Calculated properties

formula; system; theory; remark; result
solid Zr(C7H7)(C5H5) (C7H7 has SMILES C1=CC=C[CH-]C=C1); molecular crystal, space group Pnma, 4 formula units per primitive cell; r2SCAN-D4//rev-vdW-DF2; the same calculation in rev-vdW-DF2 missed its lab check on differences between like compounds; "sublimation energy excluding zero-point and thermal contributions 95.2 kJ mol⁻¹; ΔH_subl at T = 298 K 89.2 kJ mol⁻¹; D4 dispersion contribution to the static sublimation energy 52.3 kJ mol⁻¹"
vaporization of solid Ta2Cl10 to Ta2Cl10(g); C2/m molecular crystal with 3 formula units in the primitive unit cell; r2SCAN+rVV10//rev-vdW-DF2; the same calculation in rev-vdW-DF2 missed its lab check on differences between like compounds; "sublimation energy excluding zero-point and thermal contributions 120.0 kJ mol⁻¹; ΔH_subl at T = 298 K 114.8 kJ mol⁻¹"
the sublimation 1/2 Sn2(OiPr)2Cl2(s) → SnC3ClH7O(g); molecular crystal, space group P21/c, 2 formula units per primitive cell; rev-vdW-DF2; "this method missed its lab check on differences between like compounds; the molecule's bonding changes as it leaves the crystal; this functional's sublimation energies depend on the pseudopotentials"; "sublimation energy excluding zero-point and thermal contributions 148.9 kJ mol⁻¹; ΔH_subl at T = 298 K 143.9 kJ mol⁻¹"
Mn(CO)5Br (solid); molecular crystal, orthorhombic, sp. gr. Pnma, 4 f.u. per unit cell; r2SCAN+rVV10//rev-vdW-DF2; the same calculation in rev-vdW-DF2 missed its lab check on differences between like compounds; "sublimation energy excluding zero-point and thermal contributions 91.4 kJ mol⁻¹; ΔH_subl at T = 298 K 86.6 kJ mol⁻¹"
solid Ir(C5H7O3)3 (C5H7O3 has SMILES COC(=O)C=C(C)[O-]); molecular crystal, SG P-1, 2 f.u./primitive cell, hypothetical packing modeled on the Al analog; r2SCAN+rVV10//rev-vdW-DF2; the same calculation in rev-vdW-DF2 missed its lab check on differences between like compounds; "sublimation energy excluding zero-point and thermal contributions 148.5 kJ mol⁻¹; approximate solid-to-gas enthalpy change at 298 K (static energy change − 2RT) 143.5 kJ mol⁻¹"
sublimation Ir2(cod)2(OEt)2(s) → Ir2(cod)2(OEt)2(g); P2/c molecular crystal with 2 formula units in the primitive unit cell; r2SCAN-D4//rev-vdW-DF2; the same calculation in rev-vdW-DF2 missed its lab check on differences between like compounds; "sublimation energy excluding zero-point and thermal contributions 140.0 kJ mol⁻¹; approximate solid-to-gas enthalpy change at 298 K (static energy change − 2RT) 135.0 kJ mol⁻¹; D4 dispersion contribution to the static sublimation energy 97.4 kJ mol⁻¹"
solid Sb4O6 (SMILES [O]1[Sb]2[O][Sb]3[O][Sb]1[O][Sb]([O]2)[O]3); molecular crystal, space group Fd-3m, 2 formula units per primitive cell; rev-vdW-DF2; "this method missed its lab check on differences between like compounds; this functional's sublimation energies depend on the pseudopotentials"; "sublimation energy excluding zero-point and thermal contributions 215.6 kJ mol⁻¹; ΔH_subl at T = 298 K 212.3 kJ mol⁻¹; ΔE (crystal → unrelaxed gas-phase molecules) 238.8 kJ mol⁻¹; single-molecule energy change on optimisation in vacuo from the solid-state geometry -23.1 kJ mol⁻¹"
sublimation 1/2 In2(C7H8NO)2(Me)4(s) → InC9H14NO(g) (C7H8NO has SMILES CC([O-])c1ccccn1); molecular crystal, SG P2/c, 2 f.u./primitive cell, hypothetical packing modeled on the Ga analog; PBE0-D4//rev-vdW-DF2; the same calculation in rev-vdW-DF2 missed its lab check on differences between like compounds; "sublimation energy excluding zero-point and thermal contributions 144.8 kJ mol⁻¹; approximate solid-to-gas enthalpy change at 298 K (static energy change − 2RT) 139.8 kJ mol⁻¹"
sublimation Li2(hmds)2(C4H10O)2(s) → Li2(hmds)2(C4H10O)2(g) (C4H10O has SMILES CCOCC); P-4n2 molecular crystal with 2 formula units in the primitive unit cell; r2SCAN+rVV10//rev-vdW-DF2; the same calculation in rev-vdW-DF2 missed its lab check on differences between like compounds; "sublimation energy excluding zero-point and thermal contributions 152.3 kJ mol⁻¹; approximate solid-to-gas enthalpy change at 298 K (static energy change − 2RT) 147.4 kJ mol⁻¹"
sublimation Ga2(dmap)2(Me)4(s) → Ga2(dmap)2(Me)4(g); molecular crystal, P21/c, Z = 4 per primitive cell, hypothetical packing taken from the In analogue, ordered model of a disordered structure; rev-vdW-DF2; "this method missed its lab check on differences between like compounds; this functional's sublimation energies depend on the pseudopotentials"; "sublimation energy excluding zero-point and thermal contributions 118.4 kJ mol⁻¹; approximate solid-to-gas enthalpy change at 298 K (static energy change − 2RT) 113.4 kJ mol⁻¹; ΔE (crystal → unrelaxed gas-phase molecules) 120.7 kJ mol⁻¹; single-molecule energy change on optimisation in vacuo from the solid-state geometry -2.3 kJ mol⁻¹"
solid Cu(C7H12NS2)2 (C7H12NS2 has SMILES S=C([S-])N1CCCCCC1); P21/c molecular crystal with 2 formula units in the primitive unit cell; PBE0-D4//rev-vdW-DF2; the same calculation in rev-vdW-DF2 missed its lab check on differences between like compounds; "sublimation energy excluding zero-point and thermal contributions 169.9 kJ mol⁻¹; approximate solid-to-gas enthalpy change at 298 K (static energy change − 2RT) 165.0 kJ mol⁻¹; D4 dispersion contribution to the static sublimation energy 183.2 kJ mol⁻¹"
solid Rh(cod)(C5H5); molecular crystal, SG P21/c, 4 f.u./primitive cell, hypothetical packing modeled on the Co analog; rev-vdW-DF2; "this method missed its lab check on differences between like compounds; this functional's sublimation energies depend on the pseudopotentials"; "sublimation energy excluding zero-point and thermal contributions 103.5 kJ mol⁻¹; ΔH_subl at T = 298 K 98.0 kJ mol⁻¹; ΔE (crystal → unrelaxed gas-phase molecules) 104.6 kJ mol⁻¹; single-molecule energy change on optimisation in vacuo from the solid-state geometry -1.1 kJ mol⁻¹"
the sublimation 1/2 Y2(C4H14NSi2)6(s) → YC12H42N3Si6(g) (C4H14NSi2 has SMILES C[SiH](C)[N-][SiH](C)C); molecular crystal, space group P-1, 2 formula units per primitive cell; r2SCAN-D4//rev-vdW-DF2; the same calculation in rev-vdW-DF2 missed its lab check on differences between like compounds; "sublimation energy excluding zero-point and thermal contributions 153.3 kJ mol⁻¹; ΔH_subl at T = 298 K 145.9 kJ mol⁻¹"
solid Zr(C11H19NSi)Cl2 (C11H19NSi has SMILES CC(C)(C)[N-][Si](C)(C)c1ccc[cH-]1); molecular crystal, space group P-1, 2 formula units per primitive cell, hypothetical packing copied from the Ti analogue, an ordered model of a disordered crystal; PBE0-D4//rev-vdW-DF2; the same calculation in rev-vdW-DF2 missed its lab check on differences between like compounds; "sublimation energy excluding zero-point and thermal contributions 93.7 kJ mol⁻¹; approximate solid-to-gas enthalpy change at 298 K (static energy change − 2RT) 88.7 kJ mol⁻¹; D4 dispersion contribution to the static sublimation energy 95.8 kJ mol⁻¹"
solid Co(nbd)(C5H5); C2/c molecular crystal, primitive cell of 8 formula units, disorder represented by an ordered model; rev-vdW-DF2; "this method missed its lab check on differences between like compounds; this functional's sublimation energies depend on the pseudopotentials"; "sublimation energy excluding zero-point and thermal contributions 88.2 kJ mol⁻¹; approximate solid-to-gas enthalpy change at 298 K (static energy change − 2RT) 83.2 kJ mol⁻¹; ΔE (crystal → unrelaxed gas-phase molecules) 88.8 kJ mol⁻¹; single-molecule energy change on optimisation in vacuo from the solid-state geometry -0.6 kJ mol⁻¹"
solid Co(C8H7F3NO2)2 (C8H7F3NO2 has SMILES Cc1nc(C=C([O-])C(F)(F)F)oc1C); P21/c molecular crystal with 4 formula units in the primitive unit cell; r2SCAN-D4//rev-vdW-DF2; the same calculation in rev-vdW-DF2 missed its lab check on differences between like compounds; "sublimation energy excluding zero-point and thermal contributions 134.8 kJ mol⁻¹; approximate solid-to-gas enthalpy change at 298 K (static energy change − 2RT) 129.9 kJ mol⁻¹; D4 dispersion contribution to the static sublimation energy 80.2 kJ mol⁻¹"
vaporization of solid WSF4 to WSF4(g); chain structure, space group Pca21, 8 formula units per primitive cell; PBE0-D4//rev-vdW-DF2; the same calculation in rev-vdW-DF2 missed its lab check on differences between like compounds; "sublimation energy excluding zero-point and thermal contributions 76.9 kJ mol⁻¹; ΔH_subl at T = 298 K 72.3 kJ mol⁻¹; D4 dispersion contribution to the static sublimation energy 55.6 kJ mol⁻¹"
the sublimation VOF3(s) → VOF3(g); layered structure, space group P21/c, 4 formula units per primitive cell; rev-vdW-DF2; "this method missed its lab check on differences between like compounds; the volume may be wrong, to judge by measurements; this functional's sublimation energies depend on the pseudopotentials"; "sublimation energy excluding zero-point and thermal contributions 43.7 kJ mol⁻¹; ΔH_subl at T = 298 K 39.3 kJ mol⁻¹"
solid Zn(C14H24N)(Et) (C14H24N has SMILES Cc1c(C)c(C)[c-](CCCN(C)C)c1C); molecular crystal, space group Pna21, 4 formula units per primitive cell; rev-vdW-DF2; "this method missed its lab check on differences between like compounds; the molecule's bonding changes as it leaves the crystal; this functional's sublimation energies depend on the pseudopotentials"; "sublimation energy excluding zero-point and thermal contributions 120.4 kJ mol⁻¹; approximate solid-to-gas enthalpy change at 298 K (static energy change − 2RT) 115.4 kJ mol⁻¹; ΔE (crystal → unrelaxed gas-phase molecules) 126.5 kJ mol⁻¹; single-molecule energy change on optimisation in vacuo from the solid-state geometry -6.2 kJ mol⁻¹"
solid Mo(C6H9N2O)2O2 (C6H9N2O has SMILES CC(C)([O-])n1cccn1); molecular crystal, space group Cc, 2 formula units per primitive cell; PBE0-D4//rev-vdW-DF2; the same calculation in rev-vdW-DF2 missed its lab check on differences between like compounds; "sublimation energy excluding zero-point and thermal contributions 145.5 kJ mol⁻¹; approximate solid-to-gas enthalpy change at 298 K (static energy change − 2RT) 140.5 kJ mol⁻¹; D4 dispersion contribution to the static sublimation energy 117.5 kJ mol⁻¹"
solid Au(C9H18N2)(hmds) (C9H18N2 has SMILES CC(C)N1[C-]=[N+](C(C)C)CC1); molecular crystal, space group C2/c, 2 formula units per primitive cell; r2SCAN-D4//rev-vdW-DF2; the same calculation in rev-vdW-DF2 missed its lab check on differences between like compounds; "sublimation energy excluding zero-point and thermal contributions 135.1 kJ mol⁻¹; approximate solid-to-gas enthalpy change at 298 K (static energy change − 2RT) 130.1 kJ mol⁻¹; D4 dispersion contribution to the static sublimation energy 85.6 kJ mol⁻¹"
solid Mo(C5H4tBu)2Cl2; molecular crystal, space group P21; r2SCAN+rVV10//rev-vdW-DF2; the same calculation in rev-vdW-DF2 missed its lab check on differences between like compounds; "sublimation energy excluding zero-point and thermal contributions 167.7 kJ mol⁻¹; ΔH_subl at T = 298 K 161.9 kJ mol⁻¹"
sublimation 1/2 Cu2(C10H22N3)2(s) → CuC10H22N3(g) (C10H22N3 has SMILES CC(C)N=C([N-]C(C)C)NC(C)C); C2/c molecular crystal with 2 formula units in the primitive unit cell; PBE0-D4//rev-vdW-DF2; the same calculation in rev-vdW-DF2 missed its lab check on differences between like compounds; "sublimation energy excluding zero-point and thermal contributions 279.3 kJ mol⁻¹; approximate solid-to-gas enthalpy change at 298 K (static energy change − 2RT) 274.4 kJ mol⁻¹"
solid Ti(C10H18P3)2 (C10H18P3 has SMILES CC(C)(C)c1p[p-]c(C(C)(C)C)p1); molecular crystal, space group C2221, 2 formula units per primitive cell, an ordered model of a disordered crystal; r2SCAN-D4//rev-vdW-DF2; the same calculation in rev-vdW-DF2 missed its lab check on differences between like compounds; "sublimation energy excluding zero-point and thermal contributions 130.5 kJ mol⁻¹; approximate solid-to-gas enthalpy change at 298 K (static energy change − 2RT) 125.5 kJ mol⁻¹; D4 dispersion contribution to the static sublimation energy 100.0 kJ mol⁻¹"
solid C12H32GeN4 (SMILES CC(C)[NH][Ge]([NH]C(C)C)([NH]C(C)C)[NH]C(C)C); molecular crystal, space group C2, 1 formula unit per primitive cell, hypothetical packing copied from the Si analogue; rev-vdW-DF2; "this method missed its lab check on differences between like compounds; this functional's sublimation energies depend on the pseudopotentials"; "sublimation energy excluding zero-point and thermal contributions 138.8 kJ mol⁻¹; approximate solid-to-gas enthalpy change at 298 K (static energy change − 2RT) 133.8 kJ mol⁻¹; ΔE (crystal → unrelaxed gas-phase molecules) 142.3 kJ mol⁻¹; single-molecule energy change on optimisation in vacuo from the solid-state geometry -3.5 kJ mol⁻¹"
solid Sn(dmae)2; molecular crystal, space group Aea2, 2 formula units per primitive cell; PBE0-D4//rev-vdW-DF2; the same calculation in rev-vdW-DF2 missed its lab check on differences between like compounds; "sublimation energy excluding zero-point and thermal contributions 87.6 kJ mol⁻¹; ΔH_subl at T = 298 K 83.0 kJ mol⁻¹; D4 dispersion contribution to the static sublimation energy 86.3 kJ mol⁻¹"
solid Hf(C9H27Si4)(NMe2)3 (C9H27Si4 has SMILES C[Si](C)(C)[Si-]([Si](C)(C)C)[Si](C)(C)C); R3c molecular crystal with 2 formula units in the primitive unit cell; rev-vdW-DF2; "this method missed its lab check on differences between like compounds; this functional's sublimation energies depend on the pseudopotentials"; "sublimation energy excluding zero-point and thermal contributions 139.4 kJ mol⁻¹; ΔH_subl at T = 298 K 136.2 kJ mol⁻¹; ΔE (crystal → unrelaxed gas-phase molecules) 144.5 kJ mol⁻¹; single-molecule energy change on optimisation in vacuo from the solid-state geometry -5.1 kJ mol⁻¹"
solid In(acac)(Me)2; P-1 molecular crystal with 2 formula units in the primitive unit cell; rev-vdW-DF2; "this method missed its lab check on differences between like compounds; this functional's sublimation energies depend on the pseudopotentials"; "sublimation energy excluding zero-point and thermal contributions 96.6 kJ mol⁻¹; ΔH_subl at T = 298 K 90.3 kJ mol⁻¹; ΔE (crystal → unrelaxed gas-phase molecules) 106.9 kJ mol⁻¹; single-molecule energy change on optimisation in vacuo from the solid-state geometry -10.3 kJ mol⁻¹"
solid C3H6F5NOSi (SMILES C[N+]1(C)O[Si-]1(F)(F)C(F)(F)F); molecular crystal, orthorhombic, sp. gr. Pnma, 4 f.u. per unit cell; r2SCAN+rVV10//rev-vdW-DF2; "the same calculation in rev-vdW-DF2 missed its lab check on differences between like compounds; the molecule's bonding changes as it leaves the crystal"; "sublimation energy excluding zero-point and thermal contributions 79.9 kJ mol⁻¹; ΔH_subl at T = 298 K 74.7 kJ mol⁻¹"
sublimation Ga2(NMe2)4(Me)2(s) → Ga2(NMe2)4(Me)2(g); P21/c molecular crystal, primitive cell of 4 formula units, disorder represented by an ordered model; PBE0-D4//rev-vdW-DF2; the same calculation in rev-vdW-DF2 missed its lab check on differences between like compounds; "sublimation energy excluding zero-point and thermal contributions 97.1 kJ mol⁻¹; ΔH_subl at T = 298 K 93.6 kJ mol⁻¹; D4 dispersion contribution to the static sublimation energy 109.2 kJ mol⁻¹"
solid Ga(CH2tBu)2(acac) (CH2tBu has SMILES CC(C)(C)[CH2-]); molecular crystal, SG P-1, 2 f.u./primitive cell, hypothetical packing modeled on the In analog; rev-vdW-DF2; "this method missed its lab check on differences between like compounds; this functional's sublimation energies depend on the pseudopotentials"; "sublimation energy excluding zero-point and thermal contributions 108.9 kJ mol⁻¹; approximate solid-to-gas enthalpy change at 298 K (static energy change − 2RT) 103.9 kJ mol⁻¹; ΔE (crystal → unrelaxed gas-phase molecules) 112.0 kJ mol⁻¹; single-molecule energy change on optimisation in vacuo from the solid-state geometry -3.1 kJ mol⁻¹"
sublimation In2(C7H10F6NO2)2(Me)4(s) → In2(C7H10F6NO2)2(Me)4(g) (C7H10F6NO2 has SMILES COCCNCC([O-])(C(F)(F)F)C(F)(F)F); P21/c molecular crystal with 2 formula units in the primitive unit cell; rev-vdW-DF2; "this method missed its lab check on differences between like compounds; this functional's sublimation energies depend on the pseudopotentials"; "sublimation energy excluding zero-point and thermal contributions 167.6 kJ mol⁻¹; ΔH_subl at T = 298 K 160.9 kJ mol⁻¹; ΔE (crystal → unrelaxed gas-phase molecules) 175.1 kJ mol⁻¹; single-molecule energy change on optimisation in vacuo from the solid-state geometry -7.5 kJ mol⁻¹"